DFT results

RPBE on rescaled PBEsol geometries run on Ni (Fm-3m), free-standing 1.1 nm thick (110) film, 9 atomic layers, 300 K, current along [001] (remark: not checked against measurements) finished: G_ball/W (ΔEF = -0.2 eV) = 15.0 G₀/nm, G_ball/W (ΔEF = -0.1 eV) = 16.8 G₀/nm, G_ball/W (ΔEF = +0.1 eV) = 19.7 G₀/nm, G_ball/W (ΔEF = +0.2 eV) = 16.7 G₀/nm
r2SCAN on HSE06 geometries run on sinoite (Si₂N₂O), C_N-P_Si, charge +1, spin 1/2, about C1 symmetry, nucleus: Si with 1 O at 1.69 Å and 3 N at 1.71 Å, 4.29 Å from the atom with the most spin (remark: the isotropic part lacks core polarization) finished: isotropic hyperfine interaction with the ²⁹Si nucleus = -4.32 MHz, A_dip(²⁹Si) (A∥ = A_iso + 2A_dip) = -0.75 MHz